Calculated properties

1. Al₂O₃/Si(001) stack, Si atom (bonded to 1 O at 1.68 Å and 3 Si at 2.37 to 2.46 Å; 1.4 Å from the defect's centre; 0.5 Å into the Si from the interface) at an O vacancy (charge 0; 0.2 Å into the amorphous Al2O3 from the interface) in a stack: r²SCAN ΔSCF on HSE06 geometries (remark: atoms' shifts narrowly missed their lab check; one small model of the interface; includes a wider rearrangement of the stack; the frozen core made Si's shifts 12% too large in test molecules) Si 2p XPS chemical shift from the mean binding energy inside the defect-free silicon 1.05 eV
2. Pca2₁ HfO₂ with 6.25% Ce on the cation sites, (111) film with εxx = εyy = 0% in the film plane, one Hf₃₀Ce₂O₆₄ SQS supercell, all polar units switched together via the tetragonal phase: r²SCAN+rVV10 (remark: not checked against measurements) ferroelectric switching barrier 73.2 meV per formula unit, total energy change on polarization reversal with the dopant configuration frozen 3.3 meV per formula unit, switched charge density along c divided by two (Ps) 51.7 μC/cm2, projection of the spontaneous electric polarisation onto the film normal 30.1 μC/cm2
3. AsBr + H⁺ + 2e⁻ channel in the electron ionization of gas-phase AsHBr: PBE0-D3(BJ)//ωB97X-D3(BJ) (remark: not checked against measurements) thermodynamic threshold energy at 0 K 16.32 eV
4. amorphous HfO2 with 6.7 OH per nm², Cl atom (bonded to Hf of the surface) of reacted HCl (split into Cl (on Hf) and H (on O)), coverage 0.84 per nm²: HSE06 ΔSCF on r²SCAN+rVV10 geometries (remark: not checked against measurements; one small patch, and a learned potential made the glass; other products may be lower) Cl 2p3/2 core-level shift with respect to H-bound Cl in gaseous HCl -4.37 eV
5. the aqueous half-reaction [SbF(OH)5]⁻ + 2 H⁺ + 2 e⁻ ⇌ [SbF(OH)3]⁻ + 2 H2O: ωB97M-V/C-PCM//B3LYP-D4 with no outer waters (remark: the same calculation in ωB97M-V/SMD missed its lab check) standard reduction potential E° versus the standard hydrogen electrode 0.43 V
6. HfCl₄/F-covered GaN(0001), 3 F per 4 top Ga, coverage 0.95 × 10¹⁴ cm⁻², molecular state: r²SCAN+rVV10 (remark: the slab has an unscreened polarization field; a bond of the surface opens) deformation energy of the substrate 1.95 eV, adsorbate distortion energy 1.50 eV, interaction energy between the deformed adsorbate and the deformed surface -6.51 eV, non-local dispersion part of the adsorption energy -0.54 eV, ZPE change on adsorption 0.03 eV, maximum harmonic frequency of the adsorbate 396 cm⁻¹
7. CH adlayer on Si-terminated TaSi₂(101̄2), A = 1.53 nm²: rev-vdW-DF2 surface work function at 5.9 adsorbates/nm² 4.33 eV, Δq_Bader per adsorbate (mean, negative for electron gain) at 5.9 nm⁻² -1.55 e
8. amorphous Al₂O₃ with 7.2 OH per 100 Å² of surface, MoF6 adsorbed on a full inhibitor layer of acetic acid (bound by AcOH + OH* → C2H3O2* + H2O; 5.4 per nm²), less one molecule per cell,, supercell area of 1.11 nm²: r²SCAN+rVV10 (remark: one patch of a glass that a learned potential made; the reference layer relaxed to a lower form; the slab has a lower form) shortest F–Al distance between the molecule and the surface (F in the molecule, Al in the surface) 2.97 Å, height of the precursor's Mo relative to the undisturbed layer's topmost non-H atom -1.5 Å, net Bader charge of the adsorbed molecule -0.08 e
9. one He atom on free-standing monolayer h-BN with a triangular nine-atom hole (six B and three N) whose 9 rim atoms each carry one H, at the transition state for permeation: r²SCAN+rVV10 maximum displacement of the membrane atoms 0.08 Å, host-sheet strain energy E_strain 0.01 eV, net spin moment 0.00 Bohr magnetons
10. non-crystalline In–Ga–Zn oxide with [In]:[Ga]:[Zn] = 2:3:1, O atom (bonded to 1 In, 2 Ga and 1 Zn; 3.96 Å from the defect) at an O vacancy holding two H (charge +2; as one H on metal and a hydroxyl; the missing O was bonded to 2 In, 1 Ga and 1 Zn; nearest metals Ga at 1.8 Å, In at 2.2 Å, Zn at 2.5 Å, In at 2.5 Å and In at 3.6 Å): LAK on r²SCAN geometries (remark: such values missed their lab check; a learned potential made the glass) ¹⁷O quadrupole coupling C_Q (eQV_zz/h) 2.88 MHz
11. otherwise H-terminated Si(110), band of the bend of SiH bonded to three Si (2 modes per cell) at the reacting site after the step Si2H6(g) → Si2H5* + H* (at two bonded surface atoms (bare Si and bare Si)), simulation cell of 1.3 nm²: r²SCAN+rVV10 (remark: not checked against measurements; this method's intensities are noisy on Si and Ge, and weak ones by twofold or more; the product may have lower forms) per-cell infrared absorption intensity for light polarized normal to the surface 2.0 km/mol
12. the reaction Ni(Me-amd)2(g) + 5 AlH3(N(CH3)3)(g) → NiAl3(s) + 2 AlH2(Me-amd)(g) + 5 N(CH3)3(g) + 11/2 H2(g), Me-amd: N,N'-dimethylacetamidinate: optB88-vdW//rev-vdW-DF2 (remark: this method missed its lab check, putting depositions too far uphill) electronic energy of reaction -3.13 eV, reaction Gibbs energy at 200 °C with all gaseous species at partial pressures of 1 bar -7.36 eV, reaction Gibbs energy at 300 °C with all gaseous species at partial pressures of 1 bar -8.17 eV, reaction Gibbs energy at 400 °C with all gaseous species at partial pressures of 1 bar -8.99 eV
13. ZrO₂, polar orthorhombic phase (Pca21), (101)-oriented film, 0% biaxial strain: r²SCAN+rVV10 mean Z* of Zr 5.38 e, mean Z* of O -2.69 e
14. In₂O₃ with an amorphous structure, O atom (bonded to 4 In; 3.05 Å from the defect) at interstitial H (charge -1; as H on metal; nearest metals In at 1.9 Å, In at 2.0 Å, In at 2.9 Å, In at 3.0 Å and In at 3.2 Å): r²SCAN (remark: such values missed their lab check; a learned potential made the glass; usually not the lowest form at this charge) ¹⁷O quadrupole coupling C_Q (eQV_zz/h) -3.32 MHz, quadrupole asymmetry parameter η 0.52
15. (101) surface of α-cristobalite SiO₂ with a single-silanol density of 4.9 nm⁻², O atom (in C2H8HfInO3; bonded to H, Hf and In) of the adsorbed product of the step Hf-O-H* + InMe3 → Hf-O-InMe2* + CH4 (earlier: HfCl4 binds at O-H and loses Cl as HCl, then H2O replaces the grafted group's Cl with OH, releasing HCl (three times)), surface concentration Γ = 0.61 nm⁻²: r²SCAN ΔSCF on r²SCAN+rVV10 geometries (remark: its lab check passed, but had no case like this; the product may have lower forms) binding energy Eb of the oxygen 1s level with respect to the vacuum level of the surface without adsorbates (calibrated to one measured line) 538.11 eV, O 1s relative binding energy (substrate line set to zero) 0.14 eV, initial-state component of the O 1s binding energy shift with respect to the substrate line 0.18 eV, final-state term of ΔEB(O 1s) relative to the substrate peak -0.04 eV
16. Sn_B–H_ad complex in free-standing monolayer h-BN: r²SCAN+rVV10 (remark: depends on the cell's size; not checked against measurements) formation energy when neutral (from α-Sn, H2 gas and α-B) 4.19 eV
17. the reaction cyclo[C(C)CCHCHCH]* → CCHCHCHCC* on Ir(211): rev-vdW-DF2 C–C separation in the transition state of the bond undergoing scission 2.03 Å, modulus of the imaginary harmonic frequency of the transition structure on a rigid slab 439 cm⁻¹, Bader charge on the adsorbate in the transition state (net) -0.79 e, ΔE_ZPE‡ for the forward reaction -0.12 eV
18. tetragonal (P42/nmc) ZrO2 with La on 18.8% of the cation sites and compensating vacancies on 4.69% of the O sites, stress-free, one quasi-random Zr26La6O61 cell: GGA-PBEsol (remark: not checked against measurements; the tetragonal cell is distorted, and is tetragonal only on average; nearer to cubic than to tetragonal) calculated E_gap (counting any defect levels) 3.56 eV
19. B in place of one W atom in the top plane of the W(100) surface, B relaxes off the site: BEEF-vdW on rescaled rev-vdW-DF2 geometries (remark: the same calculation in rev-vdW-DF2 missed its lab check on pure metals) E_form(B_W) with respect to BH₃(g) − 3/2 H₂(g) and solid W -1.53 eV, segregation energy ΔE_seg referenced to a like site 4.6 Å beneath the surface (negative values favour this site) -3.71 eV
20. W substituting for Si at the (211) twin boundary in C11b WSi₂, antisite coverage of 1 atom per 0.85 nm²: r²SCAN (remark: not checked against measurements) E_seg(free surface) − E_seg(interface) per antisite atom in the Rice-Wang model, with E_seg negative if bound and the surface site the one left by cleavage 0.75 eV, change in the work of separation per area (antisite atom left where the cleavage finds it) 0.14 J/m², free-surface segregation energy from a substitutional site in bulk WSi2 (negative if bound) (antisite atom left where the cleavage finds it) -2.65 eV
21. 3C-gallium phosphide, substitutional nickel impurity at the gallium site (NiGa): HSE (remark: this method missed its lab check on levels) 0–0 transition energy for hole capture starting from charge state -2 1.68 eV, structural relaxation energy after a defect of charge -2 captures a hole 0.16 eV, average phonon energy ⟨ħω⟩ for hole trapping at a defect of charge -2 29 meV, lower bound to the Huang-Rhys S factor for hole capture at a centre in charge state -2 5.5, classical barrier ΔEb for non-radiative hole capture in the -2 charge state 3.63 eV, Eem (radiative h⁺ capture, initial charge -2) 1.52 eV
22. the reaction Ru(CH2CHCHCH2)(CO)3(g) + 3/4 CH3CH(CH3)OH(g) → Ru(s) + 3/4 CH3C(CH2)OH(g) + 1/4 CH2CHCHCH2(g) + 3 CH2CO(g): ωB97M(2) with measured sublimation enthalpies (remark: the same calculation in ωB97M-V missed its lab check) heat of reaction at 298 K (ΔH) 4.05 eV
23. SiH₃OC(CH₃)(CHC(CH₃)(O)) on the (211) surface of rhodium: RPBE//rev-vdW-DF2 (remark: the same calculation in rev-vdW-DF2 missed its lab check; a lower, chelated state may have been missed) ΔE_ads (negative for stable adsorption) -0.66 eV, formation energy with CH₄(g), H₂O(g), SiH₄(g) and H₂(g) as reference species 5.54 eV
24. pristine TiN(100), reaction PhNMe2 → C8H10N* + H* (by C-H scission, with the H going to the surface's N; PhNMe2 = N,N-dimethylaniline), cell footprint 1.16 nm², gas pressure set to 10 Pa: transition-state theory on rev-vdW-DF2//r²SCAN+rVV10 (remark: this method missed its lab check on sticking probabilities; with estimated vibrations) log k (base 10, k in s⁻¹) for the surface reaction from the adsorbed state at 250 °C 0.4
25. low-density amorphous InGaZnO₄ (5.53 g/cm³), O atom (bonded to 2 In and 1 Ga; 3.84 Å from the defect) at an O vacancy (charge 0; the missing O was bonded to 4 In; nearest metals In at 2.0 Å, In at 2.1 Å, In at 2.5 Å, In at 2.5 Å and Ga at 3.5 Å): LAK on r²SCAN geometries (remark: such values missed their lab check; a learned potential made the glass) ¹⁷O quadrupole coupling C_Q (eQV_zz/h) 4.91 MHz
26. pre-reaction adduct of Ru(C₆H₆) and Si(OH)(NH₂)₃ on the gas-phase pathway to RuH(OSi(NH₂)₃)(C₆H₆), triplet; second reactant: a molecular model of a silanol on nitride; surface modeled: silicon nitride: ωB97X-D3(BJ) (ωB97X-V for some structures) entropy change from the isolated reactants at 298 K and 1 bar -167.9 J/(mol K)
27. titanium monosilicide (space group Pnma), freestanding [001]-oriented nanowire, 0.82 nm in diameter,, 18 atoms per unit cell, composition Ti₉Si₉: r²SCAN (remark: magnetic here, unlike the bulk, perhaps spuriously) average relaxation-induced bond strain with respect to the ideal as-cut geometry 0.0 %, largest center-to-center distance between atoms across the nanowire 7.4 Å
28. gaseous S(NH2)2, name: diamidosulfur: ωB97M-V without VV10//ωB97X-D3(BJ) (remark: not checked against measurements) isotropic static electronic polarizability 6.32 Å³
29. 3C-silicon carbide, interstitial cobalt atom (Coᵢ): r²SCAN nearest-neighbour Co–Si distance, charge state +3 2.10 Å, nearest-neighbour Co–Si distance, charge state +2 2.09 Å, nearest-neighbour Co–C distance, charge state +1 1.82 Å, nearest-neighbour Co–C distance, charge state -1 2.00 Å
30. gas-phase reaction ZrCl₂Br₂⁻ → ZrClBr₂⁻ + Cl: ωB97M-V//ωB97X-D3(BJ) (remark: not checked against measurements; a ground state's spin is unsure) E_diss at 0 K 5.16 eV
31. the gas-phase reaction ZrEtCl3 → ZrCl3 + Et: a collision-limit estimate on ωB97M-V//PBE0-D3(BJ) (remark: not checked against measurements) maximum possible log10 k∞ at 200 °C, k∞ in s⁻¹ -11.2, maximum possible log10 k∞ at 300 °C, k∞ in s⁻¹ -6.0, maximum possible log10 k∞ at 400 °C, k∞ in s⁻¹ -2.3
32. an isolated pair of neutral Sc and Ta atoms, lowest electronic state found, the interaction energy over the bare nuclei's repulsion: scalar-relativistic r²SCAN (remark: not checked against measurements; lacks spin-orbit coupling, which matters here) φ(r = 1 Å) 0.00603, φ(r = 1.1 Å) 0.00414, φ(r = 1.2 Å) 0.00283, φ(r = 1.3 Å) 0.00188, φ(r = 1.4 Å) 0.00118, φ(r = 1.5 Å) 0.000696